gas-phase reaction SbH2(NCO) → SbH2 + NCO by a collision-limit estimate on r2SCAN-D4//PBE0-D3(BJ) (remark: not checked against measurements) => log10 of an upper bound on the high-pressure rate constant in s⁻¹ at 200 °C -15.3, log10 of an upper bound on the high-pressure rate constant in s⁻¹ at 300 °C -9.6, log10 of an upper bound on the high-pressure rate constant in s⁻¹ at 400 °C -5.5
gas-phase reaction [InEt]2 → 2 InEt by a collision-limit estimate on PBE0-D3(BJ) (remark: not checked against measurements) => log10 of an upper bound on the high-pressure rate constant in s⁻¹ at 200 °C 12.8
the gas-phase reaction MoF5 → MoF4 + F by a collision-limit estimate on CCSD(T)//PBE0-D3(BJ) (remark: not checked against measurements) => log10 of an upper bound on the high-pressure rate constant in s⁻¹ at 200 °C -25.3, log10 of an upper bound on the high-pressure rate constant in s⁻¹ at 300 °C -17.9, log10 of an upper bound on the high-pressure rate constant in s⁻¹ at 400 °C -12.7
gas-phase reaction Ti(SiMe3)(NMe2)3 → Ti(NMe2)3 + SiMe3 by a collision-limit estimate on CCSD(T)//PBE0-D3(BJ) (remark: not checked against measurements) => log10 of an upper bound on the high-pressure rate constant in s⁻¹ at 200 °C -7.6, log10 of an upper bound on the high-pressure rate constant in s⁻¹ at 300 °C -2.8, log10 of an upper bound on the high-pressure rate constant in s⁻¹ at 400 °C 0.5
gas-phase reaction SiEt(OMe)3 → SiEt(OMe)2 + OMe by a collision-limit estimate on ωB97M(2)//PBE0-D3(BJ) (remark: not checked against measurements) => log10 of an upper bound on the high-pressure rate constant in s⁻¹ at 200 °C -37.0, log10 of an upper bound on the high-pressure rate constant in s⁻¹ at 300 °C -27.2, log10 of an upper bound on the high-pressure rate constant in s⁻¹ at 400 °C -20.2
gas-phase reaction SnCl3(NH2) → SnCl2(NH2) + Cl by a collision-limit estimate on PBE0-D3(BJ) (remark: not checked against measurements) => log10 of an upper bound on the high-pressure rate constant in s⁻¹ at 200 °C -21.1, log10 of an upper bound on the high-pressure rate constant in s⁻¹ at 300 °C -14.5, log10 of an upper bound on the high-pressure rate constant in s⁻¹ at 400 °C -9.8
gas-phase reaction Ti(NMe2)3(OSiH3) → Ti(NMe2)2(OSiH3) + NMe2 by a collision-limit estimate on ωB97M(2)//PBE0-D3(BJ) (remark: not checked against measurements) => log10 of an upper bound on the high-pressure rate constant in s⁻¹ at 200 °C -16.7, log10 of an upper bound on the high-pressure rate constant in s⁻¹ at 300 °C -10.3, log10 of an upper bound on the high-pressure rate constant in s⁻¹ at 400 °C -5.7
the gas-phase reaction NHCl2 → NHCl + Cl by a collision-limit estimate on CCSD(T)//PBE0-D3(BJ) (remark: not checked against measurements) => log10 of an upper bound on the high-pressure rate constant in s⁻¹ at 200 °C -4.6, log10 of an upper bound on the high-pressure rate constant in s⁻¹ at 300 °C -0.8, log10 of an upper bound on the high-pressure rate constant in s⁻¹ at 400 °C 1.8